Simulation summary

Ni/wurtzite ZnO(10-10) (single adatom, bare surface) / transition-state theory on r2SCAN+rVV10 (remark: this method missed its lab check on barriers; the adatom is metastable, as it's lower once it enters or rearranges the surface) / rate per path of hopping in the second easiest direction (25 °C): 3e-10 s⁻¹ / rate per path of hopping in the second easiest direction (100 °C): 9e-06 s⁻¹ / rate per path of hopping in the second easiest direction (250 °C): 1.1 s⁻¹ / rate per path of hopping in the second easiest direction (400 °C): 770 s⁻¹
single Zr atom adsorbed on W(100) / transition-state theory on RPBE with r2SCAN+rVV10's prefactor (remark: the same calculation in r2SCAN+rVV10 missed its lab check on barriers) / rate per path of hopping in the second easiest direction (25 °C): 4.7e-10 s⁻¹ / rate per path of hopping in the second easiest direction (100 °C): 1.1e-05 s⁻¹ / rate per path of hopping in the second easiest direction (250 °C): 1.1 s⁻¹ / rate per path of hopping in the second easiest direction (400 °C): 670 s⁻¹
single Ru adatom on the Ta(110) surface whose outermost layer is one-quarter Mg / transition-state theory on RPBE (remark: not checked against measurements; the adatom is metastable, as it's lower once it enters or rearranges the surface; the added element's arrangement is assumed; the prefactor is assumed, and may be tenfold off) / rate per path of hopping in the second easiest direction (25 °C): 6.7e-19 s⁻¹ / rate per path of hopping in the second easiest direction (100 °C): 1.4e-12 s⁻¹ / rate per path of hopping in the second easiest direction (250 °C): 2.4e-05 s⁻¹ / rate per path of hopping in the second easiest direction (400 °C): 0.27 s⁻¹
isolated Ta adatom on Cu(110) under 3% biaxial compressive strain / transition-state theory on r2SCAN+rVV10 (remark: not checked against measurements; the adatom is metastable, as it's lower once it enters or rearranges the surface; the adatom is partly embedded, or the surface buckles under it) / rate per path of hopping in the second easiest direction (25 °C): 2.8e-31 s⁻¹ / rate per path of hopping in the second easiest direction (100 °C): 1.4e-22 s⁻¹ / rate per path of hopping in the second easiest direction (250 °C): 1.2e-12 s⁻¹ / rate per path of hopping in the second easiest direction (400 °C): 3.6e-07 s⁻¹
individual O atom on an uncovered InP(110) substrate / transition-state theory on PBEsol with r2SCAN+rVV10's prefactor (remark: the same calculation in r2SCAN+rVV10 missed its lab check on barriers) / rate per path of hopping in the second easiest direction (25 °C): 3.5e-19 s⁻¹ / rate per path of hopping in the second easiest direction (100 °C): 6.5e-13 s⁻¹ / rate per path of hopping in the second easiest direction (250 °C): 9.4e-06 s⁻¹ / rate per path of hopping in the second easiest direction (400 °C): 0.089 s⁻¹
individual Ge atom on an uncovered NiAl(110) substrate / transition-state theory on rev-vdW-DF2 with r2SCAN+rVV10's prefactor (remark: the same calculation in r2SCAN+rVV10 missed its lab check on barriers) / rate per path of hopping in the second easiest direction (25 °C): 1200 s⁻¹ / rate per path of hopping in the second easiest direction (100 °C): 87000 s⁻¹ / rate per path of hopping in the second easiest direction (250 °C): 1.1e+07 s⁻¹ / rate per path of hopping in the second easiest direction (400 °C): 1.7e+08 s⁻¹